## hexagonal La₂O₃ with a bare (0001) surface, surface O atom (bonded to 3 La, and to Si of the adsorbate; 0.6 Å above the adsorbate-free surface's top heavy atom) beside intact adsorbed SiMe2(NMe2)2, coverage 0.83 per nm²
r2SCAN+rVV10 results
shortest bond length O-La: 2.53 Å
longest bond length O-La: 2.57 Å
bond length O-Si (to the adsorbate): 1.71 Å